Simulation summary

Q: What does mBEEF give for MgPt2Ni (space group P4/mmm) (spins alternating (001) planes)?
A: The net magnetic moment μ is 0.0 μB/atom.

Task: estimate the DFT-PBEsol result for Rb3ReO4 (space group Imm2) (remark: doubtful).
Answer: min. Re–1NN distance 1.797 angstrom and longest center-to-vertex distance in the Re coordination polyhedron 1.821 angstrom

Q: What does DFT-PBEsol give for ordered Sn0.5Ge0.125Si0.375 (space group P3m1)?
A: The atomic volume is 27 Å3/atom.

Task: estimate the PET-OMat-S (machine-learned potential) result for ZnAlAsSe (space group R3m).
Answer: formation energy per atom -0.6 eV/atom

Task: estimate the DFT-PBEsol result for Y3PS2 (space group C2/c).
Answer: formation energy per atom -2.0 eV/atom

Q: What does HSE06+D3 give for C20H16 (space group P-1) (at 3 GPa) (remark: doubtful: two programs disagree under rVV10)?
A: The hole conductivity effective mass (directional harmonic mean) is 2.396 m₀.

Q: What does MACE-MPA-0 (machine-learned potential) give for InAl2Sb3 (space group Imm2)?
A: The min. optical phonon freq. at Γ (imag. as negative) is 52.06 cm-1.

Q: What does DFT-PBEsol give for MnFe2Co4Pt2 (space group P3m1) (-1% biaxial strain in the (0001) plane)?
A: The DOS within ~0.2 eV of EF is 1.312 states/eV per atom, the spin polarisation of the electronic states near the Fermi level is -35.29 %, the largest on-site spin moment is 2.659 μ_B, the E_strained − E_unstrained is -1.300 meV/atom and the average in-plane stress (tensile positive) is 1.249 GPa.